DFT results

At the r2SCAN+rVV10 level, ordered Bi2Se2.5S0.5 (space group C2/m) shows a G-modulus of 20.4 GPa, an elastic modulus (E) of 51.2 GPa, a Poisson ratio of 0.25, a density of 7.06 g/cm3, an incompressibility K of 31.0 GPa and an elastic anisotropy index Aᵁ of 1.5.